Simulation summary

Pt2TeSe4 (P21/m) by r²SCAN+rVV10 -> density 9.04 g/cm³, energy above competing phases 50 meV/atom, cohesive energy 3.98 eV/atom, states at Fermi level 0.24 per eV per atom
Hf2NiO5 (P-1) by r²SCAN+U -> density 9.37 g/cm³, energy above competing phases 49 meV/atom
AgSbTeS (Pnma) by vdW-DF3-opt2 -> density 5.81 g/cm³
In2MoO6 (P41) by DFT (r2SCAN) -> density 6.24 g/cm³, energy above competing phases 36 meV/atom, cohesive energy 4.99 eV/atom